First-principles data

1. ordered NaAlS0.5Se1.5 (space group C2, monoclinic), same cell size and shape as Ag2Al2SSe3: r2SCAN+D3(BJ)-ATM mean high-frequency relative permittivity 4.130, directionally averaged long-wavelength refractive index 2.032
2. Ba1 Mg1 Se2 (space group R3m, rhombohedral): DFT-PBEsol E_form -1.5 eV/atom
3. Ba1 Cd2 O4 Rb2 (space group C2/m, monoclinic): r2SCAN+D3(BJ) calculated band gap 1.8 eV
4. yttrium vanadate (space group P2/c, monoclinic): hybrid DFT (HSE06) calculated lowest direct band-gap energy E_dir 3.837 eV [measured: YVO4 (I41/amd): band gap 3.8 eV]
5. Se1 Sn1 Zn1 (space group P3m1, trigonal): DFT (r2SCAN) (remark: without LO-TO splitting) highest Γ-point phonon frequency 156 cm^-1
6. Ni1 Ru1 Y2 Zn1 (space group Imm2, orthorhombic), under biaxial strain of +2% in the (001) plane, other dimensions fixed: MACE-MPA-0 (machine-learned potential) E(ε) − E(0) 9.042 meV/atom, average in-plane stress (tensile positive) 3.547 GPa
7. inverse Heusler Mn2RuSn, same cell size and shape as Mn2FeSn: LDA (VWN) magnetic moment 1.4 Bohr magnetons per atom
8. ScGaN2 (space group Cm), +2% uniaxial strain along [010], other dimensions held: LAK calculated band gap 2.5 eV
9. Ba3In2As4 (space group C2/m): DFT (LDA) E_form -0.9 eV/atom
10. Rb3NbSeTe3 (space group R3m), -2.4% biaxial strain in the (0001) plane: hybrid DFT (HSE06) calculated band gap 1.9 eV
11. Al2 Ca1 Te4 (space group I422, tetragonal): BEEF-vdW effective mass of electrons 0.30 m₀
12. TaVAl (space group Imma): DFT (r2SCAN) electron-phonon resistivity at 300 K 39 μΩ cm
13. sodium orthotantalate (space group C2/m, monoclinic): DFT-PBEsol mean high-frequency relative permittivity 3.584, directionally averaged long-wavelength refractive index 1.893
14. cobalt disilicide (space group P4/mmm, tetragonal): SCAN (remark: doubtful: it includes the strain energy of another functional's geometry) E_form -0.3 eV/atom [measured: CoSi2 (Fm-3m): formation enthalpy -24.6 kcal/mol (298 K)]
15. Se4 Si1 Tl2 Zn1 (space group I-42m, tetragonal): SOGGA11 (remark: doubtful: it relaxed to a cell whose proportions differ from the given one's by over 8%) E_form -0.4 eV/atom
16. ordered Si0.5Sn0.5 (space group P-4m2, tetragonal): optPBE-vdW E_form 0.2 eV/atom